Computed values

r²SCAN+rVV10 gives the reaction Al(CH3)3(g) → Al(CH3)2* + CH3* (dissociative adsorption; Al(CH3)2 goes to the N rest atom and CH3 to the Ga adatom) at an adatom and the nearest rest atom (bare Ga and bare N) on clean (2×2)-reconstructed GaN(0001̄) with gallium adatoms (cell cross-section 1.05 nm² parallel to the surface) a d(Al–N) at the TS (bond formed) of 1.93 Å, a d(C–Ga) at the TS (bond formed) of 2.38 Å, a transition-state interatomic distance of the Al–C bond broken in the reaction of 2.09 Å and a lower bound on the imaginary frequency of the transition state of 157 cm^-1.
r²SCAN+rVV10 gives the reaction O-AlMe2* + N2H4 → O-AlMe(NHNH2)* + CH4 (co-reactant's ligand exchange; following O-H* + AlMe3 → O-AlMe2* + CH4; the grafted Al is bonded to one O and one OH of the surface) on hydroxylated α-cristobalite SiO₂(101) with 4.9 single silanols per nm² (cell cross-section 1.63 nm² parallel to the surface) a d(Al–N) at the TS (bond formed) of 1.98 Å, a d(H–O) at the TS (bond formed) of 1.62 Å, a d(H–C) at the TS (bond formed) of 1.28 Å, a transition-state interatomic distance of the N–H bond broken in the reaction of 1.06 Å, a transition-state interatomic distance of the O–H bond broken in the reaction of 1.38 Å and a transition-state interatomic distance of the Al–C bond broken in the reaction of 2.10 Å.